crystal, symmetry, system, method, remark, result
gaseous SI2, -, name: sulfur diiodide, ωB97X-D3(BJ), -, ZPE correction 0.055 eV
hexagonal La2O3, No. 164, "fluorine incorporated on the oxygen sublattice, charge 0, spin 1/2, on the O site with 6 La at a mean 2.73 Å, about C3v symmetry, nucleus: La with 7 O at 2.33 to 2.75 Å, 3.86 Å from the atom with the most spin, mean of 3 alike", PBEsol on HSE06 geometries, "hardly checked against measurements for such a metal; this charge is never the stable one; the defect's images may have set the spin's place; the orbital term is left out, and may be large; the isotropic part lacks core polarization", ¹³⁹La isotropic hyperfine coupling constant 14.3 MHz; lanthanum-139 axial hyperfine parameter b (with A∥ = a + 2b) 0.37 MHz
NiSi2, Fm-3m, interstitial B, r2SCAN, the real crystal may never be dilute in its defects, Ω_rel (supercell size: 192 sites) 11.0 Å^3; shortest defect–Si distance 1.85 Å; Bader net charge of the boron atom forming the defect -1.34 e
low-density a-InGaZnO4 (ρ = 5.53 g/cm³), -, "O atom (bonded to 2 In and 1 Ga; 2.98 Å from the defect) at an O vacancy (charge 0; the missing O was bonded to 2 In and 1 Ga; nearest metals In at 1.5 Å, In at 2.0 Å, Ga at 2.9 Å, Ga at 3.2 Å and In at 3.2 Å)", r2SCAN, such values missed their lab check; a learned potential made the glass, ¹⁷O quadrupole coupling C_Q (eQV_zz/h) 5.81 MHz; electric-field-gradient (EFG) asymmetry η 0.17
Zn(Me-amd) adsorbed on Rh(111), -, "Me-amd: N,N'-dimethylacetamidinate", optB88-vdW//rev-vdW-DF2, the same calculation in rev-vdW-DF2 missed its lab check, "formation energy taking Zn(s), CH4(g), NH3(g) and H2(g) as the reference states 2.50 eV"
TaN, No. 187, "WC prototype, isotropic in-plane tensile strain in (0001), out-of-plane dimension relaxed", RPBE, -, true stress averaged over the two in-plane directions at ε_biax = 0.8% 5.84 GPa; true stress averaged over the two in-plane directions at ε_biax = 2% 13.9 GPa; true stress averaged over the two in-plane directions at ε_biax = 4% 25.5 GPa; true stress averaged over the two in-plane directions at ε_biax = 6% 35.1 GPa; true stress averaged over the two in-plane directions at ε_biax = 8% 42.8 GPa; true stress averaged over the two in-plane directions at ε_biax = 10% 48.9 GPa
gas-phase DI channel e⁻ + CHF3 → 2e⁻ + CF3⁺ + H, -, -, ωB97M-V//ωB97X-D3(BJ), -, reaction threshold energy from thermochemistry at 0 K 13.44 eV
wurtzite Al0.75Sc0.25N with Ga on 16.7% of the cation sites, -, "stress-free, one quasi-random Al28Sc12Ga8N48 cell, single domain", HSE06, not checked against measurements, elastic stiffness coefficient c11 (Voigt notation) 327 GPa; elastic stiffness coefficient c12 (Voigt notation) 146 GPa; elastic stiffness coefficient c13 (Voigt notation) 126 GPa; elastic stiffness coefficient c33 (Voigt notation) 259 GPa; elastic stiffness coefficient c44 (Voigt notation) 102 GPa
a-Al2O3 slab with 7.2 surface OH per nm², -, "reaction MoCl5 → MoCl4* + Cl* at a full inhibitor layer of methanesulfonic acid (bound by MeSO3H + OH* → CH3SO3* + H2O; 3.6 per nm²), less one molecule per cell,, surface cell area 1.11 nm²", optB88-vdW//r²SCAN+rVV10, not checked against measurements; an unconfirmed saddle; one patch of a glass that a learned potential made; the slab has a lower form, "saddle-point energy relative to the isolated reactants -0.70 eV; activation barrier from the adsorbed state 0.50 eV; TS energy on the inhibited surface relative to that on the uninhibited surface, each at its best site 0.88 eV"
net ALD reaction NbF5(g) + 13/4 SiH2Cl2(g) → NbSi2(s) + 13/2 HCl(g) + 5/4 SiF4(g), -, -, r²SCAN+rVV10//rev-vdW-DF2, "this method missed its lab check, putting depositions too far uphill", reaction energy from total electronic energies 1.43 eV; Gibbs free energy change at 200 °C for gaseous reactants and products each at 1 bar -0.42 eV; Gibbs free energy change at 300 °C for gaseous reactants and products each at 1 bar -0.78 eV; Gibbs free energy change at 400 °C for gaseous reactants and products each at 1 bar -1.15 eV
"bare NiSi(010), in the setting Pnma, whose b is the shortest axis", -, "MoCl5 adsorbed, 1.13 nm² cell", r²SCAN+rVV10, the slab has a lower form, "dipole moment change per cell upon adsorption (positive end outward = positive) -0.44 e Å; ΔΦ_ads 0.72 eV; ZPE correction to the adsorption energy 0.04 eV; entropy change upon adsorption within the harmonic approximation, T = 250 °C, p = 1 bar -210 J/(mol K)"
a-GaZnO (Ga:Zn = 1:2), -, "Ga atom (neighbours O at 1.82, 1.84, 1.88 and 1.88 Å; nearest metal Ga at 2.83 Å; 4.14 Å from the defect) at an O vacancy (charge +1; the missing O was bonded to 1 Ga and 2 Zn; nearest metals Ga at 1.8 Å, Zn at 2.1 Å, Zn at 2.3 Å, Zn at 3.2 Å and Ga at 3.4 Å)", LAK on r²SCAN geometries, a learned potential made the glass; it may ionize in a larger cell; this form is never the stable one in HSE06, N_s↑ − N_s↓ in the atom's PAW sphere 0.005 electrons; p component of the local spin magnetization in the PAW sphere 0.002 electrons; spin-up minus spin-down d occupation in the atom's PAW sphere 0.001 electrons